According to PBEsol, cubic ScRuCuSn in F-43m has an elastic constant C44 of 68.26 GPa, a Poisson's ratio νH in the Hill approximation of 0.378, a polycrystalline longitudinal sound velocity of 4.848 km/s, a S-wave velocity of the polycrystalline material of 2.144 km/s and an elastic-constant Debye temperature TD of 285.9 K.
At the vdW-DF level, Ru2NiCu2Al5 in Cm shows a DOS within ~0.2 eV of EF of 0.419 states/eV per atom.
At the EV93 level, cubic Cs2LiNF6 in Fm-3m (under 3 GPa pressure) (remark: doubtful) shows a hole conductivity effective mass (directional harmonic mean) of 4.203 m_e.
At the r2SCAN level, tetragonal UCo2Ge2 in I4/mmm (ε_biax = +1.6% in the (001) plane) shows a net spin moment of 0.82 μB/atom.
At the r2SCAN level, hexagonal Ga2GeN in P6_3/mmc shows a cell volume per atom of 13.9 Å³/atom.
At the r2SCAN level, trigonal Ti3Hf3C4 in P3m1 shows a cell volume per atom of 13.9 Å³/atom.
At the PBEsol level, Ca5In in C2/m (remark: doubtful) shows a DOS within ~0.2 eV of EF of 0.952 states/eV per atom.
At the HSE06 level, orthorhombic BaAu in Pnma (remark: doubtful: it includes the strain energy of another functional's geometry) shows a ΔHf of -0.70 eV/atom.
At the r2SCAN level, cubic CrRuFeGa in F-43m shows a DOS within ~0.2 eV of EF of 0.772 states/eV per atom, a mean magnitude of the group velocity on the Fermi surface of 2.124 10⁵ m/s, a spin polarization near EF of -32.31 % and a largest on-site spin moment of 2.384 μ_B.
At the LDA level, monoclinic PdPt2BiTe in P2_1/m (remark: doubtful: the cells may differ in a second way, such as a distortion that only some of them made, so their differences needn't come from the stated change) shows a DOS within ~0.2 eV of EF of 0.534 states/eV per atom.
At the LDA level, trigonal GaBP2 in P3m1 (ε_biax = -0.8% in the (11-20) plane) shows a cell volume per atom of 15.3 Å³/atom.
According to MS2, AuSnSb in F-43m has a mean magnitude of the group velocity on the Fermi surface of 6.703 10⁵ m/s.
According to PBEsol, orthorhombic Cs3AuGe4 in Pmmn (ε_biax = -1.2% in the (001) plane) has an electron effective mass m* of 0.92 m_e.
According to PBEsol+DMFT, orthorhombic RuCo4Cu3 in Pmmm has a largest local d moment surviving at long times in the paramagnet of 0.991 μ_B, a largest instantaneous d-electron local moment of 1.660 μ_B and a ratio of the quasiparticle effective mass to the band mass of 2.546.
According to HSEsol, hexagonal Ni3Au in P6_3/mmc has a calculated bandgap energy of 0.00 eV.
At the r2SCAN level, InAl2GaSb3As in Pm shows a volumetric mass density of 4.852 g/cm³, a mean distance to the closest neighbouring atom of 2.604 Å, a lattice constant a of 7.130 Å, a b lattice parameter of 4.335 Å, a cell parameter along the c axis of 7.516 Å and a β angle of the conventional unit cell of 90.14 °.
At the TPSS level, CsCl-type cesium bromide in Pm-3m (ε_biax = -0.8% in the (110) plane) shows an electron effective mass m* of 0.32 m_e.
At the r2SCAN level, cubic CuVO3 in Im-3 (ε_biax = +1.6% in the (111) plane) shows a DOS within ~0.4 eV of EF of 0.515 states/eV per atom, an E_strain of 5.145 meV per atom and a mean biaxial stress (tension positive) of 5.685 GPa.
According to PET-OMat-S (machine-learned potential), monoclinic TiNb4N5 in C2/m (under 3 GPa pressure) has a cell volume per atom of 10.7 Å³/atom.
According to mBEEF, tetragonal CsBe4As3 in P4/mmm (+1.5% strain applied along the [001] axis) (remark: doubtful) has an electron effective mass m* of 0.39 m_e.
According to PET-OMat-S (machine-learned potential), tetragonal Y2IrCo in P4/mmm has a bulk modulus B of 108 GPa.
According to PBEsol+DMFT, tetragonal Sc5Co4Sb in P4/mmm has a calculated bandgap energy of 0.00 eV.
At the r2SCAN level, Sc2CuAgO4 in P-6m2 shows an elastic constant C33 of 372.2 GPa, an elastic constant C44 of 14.09 GPa and a Poisson's ratio νH in the Hill approximation of 0.364.
At the PET-MAD-S 1.6 (machine-learned potential) level, orthorhombic BaSnS3 in Cmcm (remark: without LO-TO splitting) shows a highest Γ-point phonon frequency of 329 cm^-1.